DFT results

Calculations on a shorted capacitor of polar (Pca21) Hf0.5Zr0.5O2 (001) between RuAl(110) electrodes (8 cation planes thick, ordered alloy, CsCl-type RuAl strained to fit the film, abrupt single-domain model, polarization counted from cubic fluorite, with 1 O removed for each outermost cation at its top interface, polarized away from the top interface, at the interface that the polarization points toward) with r2SCAN+rVV10 (remark: not checked against measurements; the film reconstructed here) yield an areal density of contacts from the film's Zr to the electrode's Ru of 7.6 per nm², a shortest length of contacts from the film's Zr to the electrode's Ru of 2.48 Å, a mean length of contacts from the film's Zr to the electrode's Ru of 3.05 Å, an areal density of contacts from the film's Hf to the electrode's Ru of 6.3 per nm², a shortest length of contacts from the film's Hf to the electrode's Ru of 2.60 Å and a mean length of contacts from the film's Hf to the electrode's Ru of 2.98 Å.